Calculations on CH3CH2CH2N(CH3)CH3 on the Al/Cu-terminated (101) facet of the θ phase of CuAl2 with rev-vdW-DF2 (remark: this method missed its lab check) yield an adsorption energy (negative values indicate binding) of -1.18 eV and a formation energy taking CH4(g), NH3(g) and H2(g) as reference states of 2.66 eV.
With HSE06, we obtain for an As vacancy near the heterointerface of In0.5Ga0.5As grown pseudomorphically on InP(001) (0.8 Å into In0.5Ga0.5As from interface no. 1, site having 1 Ga and 3 In atoms as bonding partners) (remark: one site in one model) a net spin moment, q = -1 of 0.00 Bohr magnetons and a smallest Ga-In spacing across the vacancy for defect charge -1 of 2.88 Å.
With RPBE//r²SCAN+rVV10, we obtain for the etch step *Al + *OH + HF(g) + NH3(g) → *Al-F + H2O(g) + NH3(g) (HF turning OH into H2O, with NH3 as the proton's relay) on AlN(10-10), with one OH on each top Al and one H on each top N (0.93 nm² cell) (remark: not checked against measurements; the surface is metastable, as it has a lower form) a ΔE_ads of the co-adsorbed reactant pair (negative if favorable) of -0.50 eV, an energy of the separated products relative to the separated reactants of -0.51 eV, a reaction energy from separated reactants to adsorbed products of -0.50 eV and an energy change on desorption of both gaseous product molecules of -0.01 eV.
Calculations on the reactant complex of the gas-phase abstraction Co(Me-amd)2 + CH3 → Co(CH3NC(CH3)NCH2)(Me-amd) + CH4 (triplet; Me-amd: N,N'-dimethylacetamidinate) with ωB97X-D3(BJ) yield a C–H distance (bond broken in the reaction) of 1.10 Å, a MBO of the C–H bond that breaks in the reaction of 0.96, a C–H distance (bond formed in the reaction) of 2.97 Å and a Mayer bond order of the C–H bond formed in the reaction of 0.00.
Calculations on Ir at the coincidence interface of Cu(111) with β-Si3N4(0001) (most stable site, one solute atom per 0.50 nm², matched at 9:1 surface cells, rotated by 0°, Si3N4 strained by -0.3% and -0.3%) with r2SCAN (remark: an idealized interface, with no sites tried inside the Si3N4) yield a d_min(Ir-N) at the Ir solute of 2.09 Å, a d_min(Ir-Si) at the Ir solute of 2.36 Å, a d_min(Ir-Cu) at the Ir solute of 2.48 Å, an Ir solute charge from Bader analysis of -0.73 e, a magnetic moment of the Ir solute (Hirshfeld) of 0.00 Bohr magnetons and a Voronoi volume of the Ir solute of 12.6 Å³.
With r²SCAN+rVV10//rev-vdW-DF2, we obtain for Si2Cl6 on the Ni-precovered (7.8 atoms nm⁻²), Ni/Si-terminated NiSi(111) surface (cell cross-section 1.16 nm^2) (remark: the same calculation in rev-vdW-DF2 missed its lab check on clean surfaces; an adsorbed state may be short-lived; it binds differently on the clean surface) a change in adsorption energy relative to the clean surface (positive = weaker binding) of -0.89 eV.
Calculations on the etch step (*Si)3SiCl + H2O(g) → (*Si)2SiCl(OH) + *SiH (H2O breaking the Si-Si back bond) on Si(111):Cl (1 Cl per top Si) (supercell cross-section 1.15 nm²) with r²SCAN+rVV10 yield a zero-point energy correction to the barrier relative to the adsorbed reactant of -0.08 eV, a ZPE(TS) − ZPE(separated reactants) of -0.06 eV, a ZPE correction to E_ads (before reaction) of 0.02 eV and a ΔE_ZPE for forming the product from the separated reactants of 0.02 eV.
With r²SCAN+rVV10, we obtain for one NH3 molecule in a-SiO_x with x = 1.5 (simulation cell: Si44O66) (most stable site in a single supercell, center 2.34 Å from the nearest unperturbed host atom, shortest guest–host distance d(N–Si) = 2.04 Å, static) (remark: the glass is a bond-switching model) a maximum guest harmonic frequency in the frozen-host approximation of 3550 cm⁻¹, a harmonic wavenumber ν̃ of the 2nd highest guest mode in a rigid glass matrix of 3480 cm⁻¹, a 3rd highest harmonic vibrational wavenumber of the guest in the rigid glass of 3390 cm⁻¹, a rigid-host harmonic frequency ω of guest mode 4 (in descending order of frequency) of 1620 cm⁻¹, a rigid-host harmonic frequency ω of guest mode 5 (in descending order of frequency) of 1620 cm⁻¹ and a rigid-host harmonic frequency ω of guest mode 6 (in descending order of frequency) of 1290 cm⁻¹.
With r²SCAN+rVV10, we obtain for a C atom (in a molecule with no bond to the surface; bonded to 2 H and 2 C; one of 2 alike) of intact adsorbed Ru(EtCp)2 on (-111)-oriented monoclinic HfO2 after surface hydroxylation (2.3 × 10¹⁴ terminal and 2.3 × 10¹⁴ bridging OH groups/cm²) (surface coverage 0.76 nm⁻²) a smallest bond length d(C–H) of 1.09 Å, a largest bonded C–H distance of 1.10 Å, a shortest C–C bond length of 1.50 Å, a maximum C–C bond length of 1.53 Å and a height above the topmost non-hydrogen atom of the adsorbate-free surface of 3.4 Å.
With optB88-vdW on rev-vdW-DF2 geometries, we obtain for an ordered monolayer of C6H6O (R-OH → RO* + ½ H2, R = phenyl) on bare Ir(111) (5.24 molecules per nm², 2 per cell) (remark: not checked against measurements; noisy by about 0.05 eV) a WF of the uncoated surface of 5.77 eV.
With r2SCAN, we obtain for a Si vacancy with added H near the interface of SiO2 on 4H-SiC(11-20) (distance 2.3 Å from interface 1 into 4H-SiC) (remark: one site in one model; the defect moves or rebonds away from this site; a broken-symmetry spin state; the passivant doesn't stay bonded at the defect; its rebonding leaves an atom further out short of a bond; its depth differs with its charge; not checked against measurements) a binding energy of H relative to a free H atom (positive if bound), charge state 0 before and after binding of 3.89 eV.
Calculations on I diffusing interstitially in IrO2 (P42/mnm) with PBEsol on rescaled r²SCAN geometries (remark: not checked against measurements; the small cell strains the interstitial, raising its energy; in at least one functional the barrier is too small to resolve; reaching this path from the most stable site may cost more) yield a classical energy barrier to three-dimensional migration (no ZPE) of 1.20 eV and an Em for 3D diffusion (incl. r2SCAN ZPE) of 1.18 eV.
With ωB97M-V/C-PCM//B3LYP-D4, we obtain for H3PO4-mediated Si–N bond cleavage in the Si(OH)3-NHSiH3 cluster model of SiN_x in water (no added explicit water, 1 mol L⁻¹ etchant, associative reaction path) (remark: this method missed its lab check; the change with temperature is unreliable; ωB97M-V's Si-N barriers are far below those from measured etch rates) a lg(k/s⁻¹) per bond from Eyring theory at 80 °C and c(etchant) = 1 mol/L of 6.3 and a lg(k/s⁻¹) per bond from Eyring theory at 160 °C and c(etchant) = 1 mol/L of 5.8.
Calculations on the band of the antisymmetric deformation of CH3 bonded to Si (6 modes per cell) at the reacting site before the step O-SiMe3* + Al2Me6 → O-Al2Me5* + SiMe4 (earlier: SiMe3(NMe2) binds at O-H and loses NMe2 as HNMe2) on hydroxylated alpha-Al2O3 (0001) carrying 15.3 × 10¹⁴ bridging OH/cm² (supercell cross-section 1.4 nm²) with PBEsol (remark: not checked against measurements; rough, from few k-points) yield an infrared band strength per cell, summed over the two in-plane axes of 3.9 km/mol.
With LDA, we obtain for BaZrO3 perovskite with 2 Ta on Zr sites and 1 barium vacancy per 8 f.u. (lowest-energy arrangement found, stress-free, space group R-3m, pseudocubic axes with a ≤ b ≤ c, single domain at 0 K, clamped strain) (remark: the same calculation in r2SCAN+rVV10 missed its lab check) a ⟨εs⟩ of 57.9, a static dielectric tensor component εaa of 57.9, a zero-frequency dielectric constant for E ∥ b of 57.9 and a static εr along c of 57.9.
With HSE06 on r²SCAN geometries, we obtain for an O atom (bonded to 2 In and 2 Zn at 2.00 to 2.19 Å) in a-In-Zn-O (cation ratio In:Zn = 2:1) (defect-free, melt-quenched sample 5) (remark: such values missed their lab check; a learned potential made the glass) a C_Q(¹⁷O) of 2.82 MHz.